Relaxed structures from a DFT study of these cases:
- a 2-atom Zn cluster on W(110), with half a layer of O in threefold hollows (2×1)
- a single Zn adatom on W(110), with half a layer of O in threefold hollows (2×1)
- a 3-atom Zn cluster on W(110), with half a layer of O in threefold hollows (2×1)
- a 4-atom Zn cluster on W(110), with half a layer of O in threefold hollows (2×1)
- a 5-atom Zn cluster on W(110), with half a layer of O in threefold hollows (2×1)
- a 6-atom Zn cluster on W(110), with half a layer of O in threefold hollows (2×1)

They can include metastable forms and reference structures, such as a clean host or a free molecule. Learned potentials proposed many of the starting structures, and made any amorphous part.

A slab (O8W64Zn6), relaxed in r2SCAN+rVV10 with the first 32 atoms held:
78
Lattice="10.9511 0 0 -3.6504 10.3248 0 0 0 26.4" pbc="T T F"
W 0.913 1.291 2
W 3.65 1.291 2
W 6.388 1.291 2
W 9.126 1.291 2
W 0 3.872 2
W 2.738 3.872 2
W 5.476 3.872 2
W 8.213 3.872 2
W -0.913 6.453 2
W 1.825 6.453 2
W 4.563 6.453 2
W 7.301 6.453 2
W -1.825 9.034 2
W 0.913 9.034 2
W 3.65 9.034 2
W 6.388 9.034 2
W 0 0 4.235
W 2.738 0 4.235
W 5.476 0 4.235
W 8.213 0 4.235
W -0.913 2.581 4.235
W 1.825 2.581 4.235
W 4.563 2.581 4.235
W 7.301 2.581 4.235
W -1.825 5.162 4.235
W 0.913 5.162 4.235
W 3.65 5.162 4.235
W 6.388 5.162 4.235
W -2.738 7.744 4.235
W 0 7.744 4.235
W 2.738 7.744 4.235
W 5.476 7.744 4.235
W 0.905 1.29 6.486
W 3.643 1.304 6.471
W 6.384 1.315 6.492
W 9.115 1.311 6.451
W -0.013 3.877 6.495
W 2.728 3.876 6.474
W 5.456 3.877 6.493
W 8.201 3.89 6.459
W -0.918 6.459 6.491
W 1.816 6.463 6.464
W 4.546 6.466 6.503
W 7.282 6.467 6.455
W -1.823 9.046 6.486
W 6.376 9.047 6.45
W 0.907 9.053 6.469
W 3.653 9.057 6.488
W 10.869 0.091 8.645
W 5.375 0.096 8.709
W 1.816 2.514 8.711
W 7.307 2.538 8.697
W 4.449 2.666 8.734
W 9.94 2.665 8.655
W 0.886 5.114 8.689
W 6.373 5.086 8.675
W 8.993 5.241 8.695
W 3.537 5.281 8.715
W -0.014 7.682 8.673
W 5.475 7.714 8.693
W 2.655 7.841 8.706
W 8.095 7.83 8.668
W -0.889 10.283 8.725
W 4.581 10.29 8.694
O 1.341 0.837 9.879
O 6.885 0.917 9.876
O 0.43 3.447 9.886
O 5.943 3.44 9.891
O -0.471 6.027 9.909
O -1.339 8.611 9.935
O 4.197 8.678 9.902
O 5.205 6.08 10.018
Zn 7.096 6.608 10.799
Zn 2.927 3.828 10.855
Zn 1.325 8.879 10.854
Zn 2.275 6.278 10.95
Zn -1.889 7.615 11.729
Zn 0.387 6.999 12.302

A slab (O8W64Zn6), relaxed in r2SCAN+rVV10 with the first 32 atoms held:
78
Lattice="10.9511 0 0 -3.6504 10.3248 0 0 0 26.4" pbc="T T F"
W 0.913 1.291 2
W 3.65 1.291 2
W 6.388 1.291 2
W 9.126 1.291 2
W 0 3.872 2
W 2.738 3.872 2
W 5.476 3.872 2
W 8.213 3.872 2
W -0.913 6.453 2
W 1.825 6.453 2
W 4.563 6.453 2
W 7.301 6.453 2
W -1.825 9.034 2
W 0.913 9.034 2
W 3.65 9.034 2
W 6.388 9.034 2
W 0 0 4.235
W 2.738 0 4.235
W 5.476 0 4.235
W 8.213 0 4.235
W -0.913 2.581 4.235
W 1.825 2.581 4.235
W 4.563 2.581 4.235
W 7.301 2.581 4.235
W -1.825 5.162 4.235
W 0.913 5.162 4.235
W 3.65 5.162 4.235
W 6.388 5.162 4.235
W -2.738 7.744 4.235
W 0 7.744 4.235
W 2.738 7.744 4.235
W 5.476 7.744 4.235
W 0.902 1.308 6.507
W 3.634 1.301 6.452
W 6.389 1.3 6.477
W 9.115 1.308 6.456
W -0.004 3.898 6.49
W 2.723 3.886 6.453
W 5.466 3.881 6.495
W 8.203 3.895 6.463
W -0.924 6.473 6.479
W 1.811 6.472 6.461
W 4.549 6.457 6.497
W 7.288 6.463 6.48
W -1.837 9.042 6.508
W 3.646 9.036 6.491
W 6.382 9.041 6.471
W 0.9 9.051 6.462
W 5.352 0.099 8.668
W 10.843 0.12 8.7
W 7.291 2.525 8.67
W 1.852 2.551 8.707
W 4.47 2.666 8.653
W 9.955 2.688 8.68
W 0.92 5.121 8.706
W 6.413 5.122 8.746
W 3.556 5.248 8.66
W 9.024 5.279 8.696
W -0.028 7.669 8.683
W 5.468 7.683 8.713
W 2.623 7.809 8.707
W 8.108 7.849 8.747
W -0.912 10.292 8.709
W 4.537 10.261 8.667
O 1.445 0.925 9.897
O 6.884 0.905 9.901
O 5.894 3.434 9.879
O 0.524 3.485 9.892
O -0.428 6.035 9.905
O 4.982 6.004 9.883
O -1.321 8.64 9.947
O 4.117 8.612 9.911
Zn 8.599 3.738 10.835
Zn 1.019 8.938 10.768
Zn 6.53 9.044 10.88
Zn 9.528 1.176 10.95
Zn 5.656 0.589 11.749
Zn 7.519 2.037 12.326

A slab (O8W64Zn6), relaxed in RPBE with the first 32 atoms held:
78
Lattice="10.9511 0 0 -3.6504 10.3248 0 0 0 26.4" pbc="T T F"
W 0.913 1.291 2
W 3.65 1.291 2
W 6.388 1.291 2
W 9.126 1.291 2
W 0 3.872 2
W 2.738 3.872 2
W 5.476 3.872 2
W 8.213 3.872 2
W -0.913 6.453 2
W 1.825 6.453 2
W 4.563 6.453 2
W 7.301 6.453 2
W -1.825 9.034 2
W 0.913 9.034 2
W 3.65 9.034 2
W 6.388 9.034 2
W 0 0 4.235
W 2.738 0 4.235
W 5.476 0 4.235
W 8.213 0 4.235
W -0.913 2.581 4.235
W 1.825 2.581 4.235
W 4.563 2.581 4.235
W 7.301 2.581 4.235
W -1.825 5.162 4.235
W 0.913 5.162 4.235
W 3.65 5.162 4.235
W 6.388 5.162 4.235
W -2.738 7.744 4.235
W 0 7.744 4.235
W 2.738 7.744 4.235
W 5.476 7.744 4.235
W 0.906 1.292 6.544
W 3.639 1.302 6.519
W 6.383 1.31 6.533
W 9.113 1.304 6.506
W -0.006 3.872 6.526
W 2.728 3.885 6.515
W 8.199 3.887 6.507
W -0.912 6.46 6.518
W 1.816 6.47 6.505
W 7.283 6.464 6.499
W -1.842 9.048 6.543
W 3.645 9.047 6.536
W 6.373 9.045 6.505
W 0.902 9.056 6.507
W 5.465 3.882 6.557
W 4.55 6.466 6.561
W 0.886 5.108 8.747
W 9.008 5.259 8.746
W -0.034 7.692 8.736
W 8.109 7.822 8.747
W 5.374 0.105 8.779
W 10.841 0.074 8.786
W 1.816 2.527 8.797
W 7.269 2.532 8.786
W 4.451 2.682 8.809
W 9.923 2.671 8.775
W 6.395 5.128 8.809
W 3.537 5.265 8.8
W 5.487 7.706 8.801
W 2.63 7.851 8.799
W -0.899 10.288 8.826
W 4.544 10.267 8.78
O 1.371 0.853 10.027
O 6.883 0.896 10.046
O 0.509 3.479 10.034
O 5.947 3.476 10.035
O -0.423 6.072 10
O 5.074 6.077 10.025
O -1.41 8.611 9.995
O 4.166 8.624 10.031
Zn 9.408 1.157 11.068
Zn 2.937 3.846 11.115
Zn 1.306 8.87 11.052
Zn 8.933 3.747 11.197
Zn 2.032 6.337 11.224
Zn -0.139 5.148 12.289

A slab (O8W64Zn6), relaxed in PBEsol with the first 32 atoms held:
78
Lattice="10.9511 0 0 -3.6504 10.3248 0 0 0 26.4" pbc="T T F"
W 0.913 1.291 2
W 3.65 1.291 2
W 6.388 1.291 2
W 9.126 1.291 2
W 0 3.872 2
W 2.738 3.872 2
W 5.476 3.872 2
W 8.213 3.872 2
W -0.913 6.453 2
W 1.825 6.453 2
W 4.563 6.453 2
W 7.301 6.453 2
W -1.825 9.034 2
W 0.913 9.034 2
W 3.65 9.034 2
W 6.388 9.034 2
W 0 0 4.235
W 2.738 0 4.235
W 5.476 0 4.235
W 8.213 0 4.235
W -0.913 2.581 4.235
W 1.825 2.581 4.235
W 4.563 2.581 4.235
W 7.301 2.581 4.235
W -1.825 5.162 4.235
W 0.913 5.162 4.235
W 3.65 5.162 4.235
W 6.388 5.162 4.235
W -2.738 7.744 4.235
W 0 7.744 4.235
W 2.738 7.744 4.235
W 5.476 7.744 4.235
W 9.112 1.302 6.449
W 1.818 6.472 6.444
W 7.285 6.463 6.448
W 0.905 1.288 6.48
W 3.639 1.303 6.467
W 6.382 1.316 6.472
W -0.004 3.872 6.454
W 2.73 3.883 6.457
W 5.464 3.883 6.505
W 8.198 3.889 6.453
W -0.911 6.462 6.454
W 4.553 6.47 6.497
W 3.644 9.049 6.471
W 6.375 9.044 6.452
W -1.845 9.051 6.487
W 0.902 9.06 6.456
W 9.933 2.674 8.645
W 0.88 5.101 8.614
W 9.016 5.264 8.643
W -0.041 7.681 8.618
W 8.116 7.825 8.649
W 5.384 0.124 8.672
W 10.845 0.076 8.684
W 1.817 2.514 8.685
W 7.271 2.529 8.681
W 4.452 2.692 8.72
W 6.405 5.124 8.712
W 3.547 5.284 8.689
W 5.491 7.7 8.691
W 2.639 7.851 8.692
W -0.892 10.28 8.722
W 4.536 10.254 8.666
O 1.374 0.845 9.879
O 6.893 0.893 9.907
O 0.504 3.474 9.889
O 5.941 3.472 9.895
O -0.41 6.06 9.868
O 5.074 6.07 9.879
O -1.394 8.607 9.855
O 4.171 8.62 9.88
Zn 9.341 1.221 10.789
Zn 1.269 8.854 10.781
Zn 8.872 3.744 10.924
Zn 2.765 3.922 10.857
Zn 1.993 6.367 10.916
Zn 0.003 4.901 11.805

A slab (O8W64Zn6), relaxed in RPBE with the first 32 atoms held:
78
Lattice="10.9511 0 0 -3.6504 10.3248 0 0 0 26.4" pbc="T T F"
W 0.913 1.291 2
W 3.65 1.291 2
W 6.388 1.291 2
W 9.126 1.291 2
W 0 3.872 2
W 2.738 3.872 2
W 5.476 3.872 2
W 8.213 3.872 2
W -0.913 6.453 2
W 1.825 6.453 2
W 4.563 6.453 2
W 7.301 6.453 2
W -1.825 9.034 2
W 0.913 9.034 2
W 3.65 9.034 2
W 6.388 9.034 2
W 0 0 4.235
W 2.738 0 4.235
W 5.476 0 4.235
W 8.213 0 4.235
W -0.913 2.581 4.235
W 1.825 2.581 4.235
W 4.563 2.581 4.235
W 7.301 2.581 4.235
W -1.825 5.162 4.235
W 0.913 5.162 4.235
W 3.65 5.162 4.235
W 6.388 5.162 4.235
W -2.738 7.744 4.235
W 0 7.744 4.235
W 2.738 7.744 4.235
W 5.476 7.744 4.235
W 0.907 1.29 6.536
W 3.641 1.303 6.518
W 6.383 1.311 6.542
W 9.111 1.308 6.493
W -0.013 3.877 6.539
W 2.728 3.875 6.516
W 5.459 3.879 6.545
W 8.199 3.893 6.505
W -0.915 6.459 6.533
W 1.814 6.464 6.509
W 7.28 6.467 6.501
W -1.823 9.046 6.525
W 6.373 9.046 6.495
W 0.906 9.054 6.514
W 3.652 9.051 6.54
W 4.545 6.464 6.557
W 10.858 0.096 8.731
W 9.936 2.666 8.735
W 8.11 7.843 8.743
W 5.373 0.092 8.792
W 1.815 2.531 8.804
W 7.297 2.545 8.785
W 4.453 2.667 8.81
W 0.879 5.115 8.773
W 6.367 5.107 8.782
W 8.995 5.247 8.777
W 3.53 5.274 8.8
W -0.02 7.693 8.773
W 5.485 7.714 8.803
W 2.645 7.843 8.79
W -0.9 10.285 8.817
W 4.569 10.293 8.784
O 1.325 0.849 10
O 6.891 0.926 10.009
O 0.41 3.445 10.006
O 5.941 3.449 10.024
O -0.456 6.033 10.021
O -1.369 8.624 10.014
O 4.201 8.681 10.035
O 5.112 6.074 10.074
Zn 7.457 6.469 11.028
Zn 3.008 3.776 11.101
Zn 1.377 8.92 11.064
Zn 2.273 6.278 11.169
Zn -1.945 6.898 12.933
Zn 0.576 7.178 12.89

A slab (O8W64Zn6), relaxed in PBEsol with the first 32 atoms held:
78
Lattice="10.9511 0 0 -3.6504 10.3248 0 0 0 26.4" pbc="T T F"
W 0.913 1.291 2
W 3.65 1.291 2
W 6.388 1.291 2
W 9.126 1.291 2
W 0 3.872 2
W 2.738 3.872 2
W 5.476 3.872 2
W 8.213 3.872 2
W -0.913 6.453 2
W 1.825 6.453 2
W 4.563 6.453 2
W 7.301 6.453 2
W -1.825 9.034 2
W 0.913 9.034 2
W 3.65 9.034 2
W 6.388 9.034 2
W 0 0 4.235
W 2.738 0 4.235
W 5.476 0 4.235
W 8.213 0 4.235
W -0.913 2.581 4.235
W 1.825 2.581 4.235
W 4.563 2.581 4.235
W 7.301 2.581 4.235
W -1.825 5.162 4.235
W 0.913 5.162 4.235
W 3.65 5.162 4.235
W 6.388 5.162 4.235
W -2.738 7.744 4.235
W 0 7.744 4.235
W 2.738 7.744 4.235
W 5.476 7.744 4.235
W 9.113 1.311 6.44
W 8.199 3.889 6.448
W 7.28 6.466 6.445
W 6.376 9.048 6.441
W 0.905 1.291 6.471
W 3.64 1.303 6.458
W 6.383 1.313 6.478
W -0.014 3.878 6.483
W 2.725 3.876 6.46
W 5.455 3.875 6.475
W -0.916 6.457 6.478
W 1.814 6.463 6.457
W 4.546 6.466 6.49
W -1.822 9.046 6.471
W 0.907 9.055 6.459
W 3.654 9.054 6.476
W 10.87 0.102 8.623
W 9.94 2.672 8.633
W 8.103 7.841 8.643
W 5.378 0.104 8.686
W 1.807 2.52 8.688
W 7.301 2.539 8.672
W 4.455 2.672 8.702
W 0.878 5.114 8.674
W 6.366 5.088 8.652
W 3.55 5.289 8.693
W 8.994 5.25 8.677
W -0.023 7.684 8.658
W 5.481 7.715 8.679
W 2.659 7.85 8.688
W -0.898 10.286 8.699
W 4.575 10.291 8.67
O 1.347 0.847 9.855
O 6.89 0.92 9.854
O 0.425 3.447 9.864
O 5.947 3.439 9.869
O -0.473 6.029 9.894
O -1.345 8.624 9.912
O 4.2 8.679 9.878
O 5.176 6.075 9.971
Zn 2.974 3.803 10.819
Zn 7.193 6.541 10.752
Zn 1.308 8.886 10.816
Zn 2.275 6.26 10.905
Zn -1.864 7.619 11.753
Zn 0.422 6.998 12.277
